DFT results

Crystal	Space group	Case	Functional	Remark	Result
Bi2MnSe4	No. 12	-	r²SCAN+rVV10	-	F_vib(50 K) 19 meV per atom; F_vib(100 K) 12 meV per atom; F_vib(200 K) -16 meV per atom; F_vib(298 K) -56 meV per atom; F_vib(600 K) -222 meV per atom; F_vib(1000 K) -503 meV per atom
MgCdTe2	No. 156	-	r²SCAN and r²SCAN+rVV10	signs depend on the cell's orientation	electronic part of the linear electro-optic coefficient r33 2.99 pm/V; electronic part of the linear electro-optic coefficient r22 1.64 pm/V; electronic part of the linear electro-optic coefficient r13 -1.35 pm/V; electronic part of the linear electro-optic coefficient r51 -1.35 pm/V
Rb2PtH4	P42/mnm	holes	r²SCAN with spin–orbit coupling	The holes are so heavy that they may hop rather than move in bands, which the calculation assumes	600 K Seebeck coefficient when doped to 1e+18 carriers per cubic centimeter 846 uV/K; 600 K Seebeck coefficient when doped to 1e+19 carriers per cubic centimeter 647 uV/K; 600 K Seebeck coefficient when doped to 1e+20 carriers per cubic centimeter 448 uV/K; 600 K Seebeck coefficient when doped to 1e+21 carriers per cubic centimeter 246 uV/K
Mg2Ta2O7	No. 2	-	r2SCAN meta-GGA	-	Δa/a (%) per 1% ΔV/V 0.41; percentage b-axis strain at 1% volumetric strain 0.35; percent change in lattice parameter c per 1% change in volume 0.30